Calculated properties

With DFT (r2SCAN), we obtain for an O atom (bonded to 3 In and 1 Ga; 3.43 Å from the defect) at an O vacancy holding one H (charge +1; as H on metal; the missing O was bonded to 4 In; nearest metals In at 2.2 Å, In at 2.2 Å, In at 2.5 Å, In at 2.6 Å and Ga at 3.6 Å) in amorphous In-Ga oxide (In:Ga = 2:1) (remark: not checked against measurements; a learned potential made the glass; without the cell's charged background, about 0.2 eV higher per unit of positive charge; with the core hole its sign may differ) an initial-state O 1s binding-energy shift (relative to its element's mean in the defect-free film) of -0.18 eV and an initial-state O 1s binding-energy shift (relative to the same atom without the defect) of 0.03 eV.
With DFT (r2SCAN), we obtain for a Ga atom (bonded to 4 O; 3.49 Å from the defect) at an O vacancy holding one H (charge -1; as H on metal; the missing O was bonded to 2 In and 2 Ga; nearest metals Ga at 1.8 Å, In at 2.4 Å, Ga at 2.5 Å, In at 3.1 Å and In at 3.3 Å) in amorphous In-Ga-Zn oxide (In:Ga:Zn = 2:3:1) (remark: such values missed their lab check; a learned potential made the glass; it may ionize in a larger cell; metals trap two of the electrons, and in HSE06 such forms are almost never as stable as charge +1) a quadrupole coupling C_Q of ⁷¹Ga of 13.0 MHz and a field-gradient asymmetry η of 0.66.
Calculations on the reaction O-Sn(iPr)(NMe2)2* + H2O → O-Sn(iPr)(NMe2)(OH)* + HNMe2 (co-reactant's ligand exchange; following O-H* + Sn(iPr)(NMe2)3 → O-Sn(iPr)(NMe2)2* + HNMe2; the grafted Sn is bonded to one O of the surface) on α-cristobalite SiO2(101) with 4.9 single silanols per nm² (1.63 nm² cell) with rev-vdW-DF2//r2SCAN+rVV10 (remark: r2SCAN+rVV10 missed its lab check on barriers) yield an activation barrier (from the adsorbed state) of 0.14 eV, a transition-state energy (relative to the separated reactants) of -0.51 eV, a reverse barrier (from the adsorbed products) of 0.20 eV and an overall barrier (largest rise from any state to a later one, desorption included) of 0.65 eV.
With RPBE//r2SCAN+rVV10, we obtain for the etch step *Ga + *NH2 + HF(g) → *Ga-F + NH3(g) (HF turning NH2 into NH3; once the site has reacted with 1 HF) on (10-10) surface of GaN with one NH2 bonded to each outermost gallium atom and one H to each outermost nitrogen atom (periodic slab with a lateral area of 0.99 nm²) (remark: not checked against measurements; a better way to the gas may need less) a desorption energy of the gaseous product of -0.71 eV.
Calculations on an aluminum substitutional on titanium (Al(Ti)) in rutile titania in P4_2/mnm (overall spin moment 1 μB when the defect charge is 0, 0 μB when it is -1) with hybrid DFT (HSE06) (remark: depends on the cell's size; the host also self-traps holes; from an extrapolated curve; such barriers missed their lab check, and real ones can be far lower) yield a classical capture barrier from the configuration-coordinate curves (hole capture at charge -1) of 0.19 eV and a Marcus capture barrier (hole capture at charge -1) of 0.19 eV.
With collision-limit rate theory on CCSD(T)//ωB97X-D3(BJ), we obtain for the homogeneous gas-phase protolytic reaction between In(CH3O)Cl2 and CH3OH producing In(CH3O)2Cl and HCl (remark: the same calculation in ωB97M-V missed its lab check on rates; no saddle was found, and the real rate may be far lower) a log10 of an upper bound on the rate constant in cm³ molecule⁻¹ s⁻¹ (100 °C, high-pressure limit) of -21.4, a log10 of an upper bound on the rate constant in cm³ molecule⁻¹ s⁻¹ (200 °C, high-pressure limit) of -19.1, a log10 of an upper bound on the rate constant in cm³ molecule⁻¹ s⁻¹ (300 °C, high-pressure limit) of -17.5 and a log10 of an upper bound on the rate constant in cm³ molecule⁻¹ s⁻¹ (400 °C, high-pressure limit) of -16.4.
With LAK on r2SCAN geometries, we obtain for an In atom (bonded to 5 O at 2.10 to 2.29 Å) in amorphous multicomponent oxide with In, Ga and Zn cations in a mole ratio of 10:1:1 (non-defective cell, melt-quench realization 7) (remark: such values missed their lab check, which had only other elements; a learned potential made the glass) a quadrupole coupling C_Q of ¹¹⁵In of 166 MHz.
Calculations on a molybdenum substitutional on aluminum (Mo(Al)) in luzonite-type Ga0.75Al0.25As (ordered phase of the alloy) with DFT (r2SCAN) (remark: the spin is unsure) yield a unpaired electrons (charge +1) of 2, a unpaired electrons (charge -1) of 0.0 and a local moment on the Mo atom (charge +1, in its PAW sphere) of 1.71 μB.
Calculations on an O atom (bonded to 1 In and 2 Ga; 4.00 Å from the defect) at interstitial H (charge +1; as a hydroxyl; nearest metals Ga at 2.5 Å, In at 2.6 Å, Ga at 2.6 Å, Ga at 2.7 Å and In at 2.8 Å) in amorphous oxide of In and Ga in the atomic ratio 1:1 with DFT (r2SCAN) (remark: such values missed their lab check; a learned potential made the glass; includes a lasting rearrangement of the glass) yield a quadrupole coupling C_Q of ¹⁷O of 5.36 MHz and a field-gradient asymmetry η of 0.28.
Calculations on polar orthorhombic (Pca21) Hf0.75Zr0.25O2 with Y on 12.5% of the cation sites and compensating vacancies on 3.12% of the O sites (stress-free, one quasi-random Hf21Zr7Y4O62 cell) with DFT (PBEsol) (remark: not checked against measurements) yield a mean optical permittivity of 5.05.
Calculations on a random distribution of interstitial fluorine in copper dialuminide in I4/mcm (concentration of 11.9 per 100 host sites) with r2SCAN on PBEsol geometries (remark: a cell changed shape, which a film might not allow) yield a rough share of the projected density of states at the Fermi level (on Cu) of 55 %, a rough share of the projected density of states at the Fermi level (on Al) of 44 % and a rough share of the projected density of states at the Fermi level (on F) of 2 %.
With ωB97M-V/SMD//B3LYP-D4, we obtain for the aqueous cleavage of the Si-O bond of Si(OSi(OH)3)2F-OSi(OH)3 (a cluster model of SiO2) by OH⁻ (3 further explicit waters, etchant at 1 mol/L, associative path) (remark: this method missed its lab check; rough, as its top isn't a saddle) a gas-phase electronic part of the Gibbs energy barrier at 25 °C of 51.8 kJ/mol, a continuum solvation part of the Gibbs energy barrier at 25 °C of -4.7 kJ/mol and a zero-point part of the Gibbs energy barrier at 25 °C of 2.2 kJ/mol.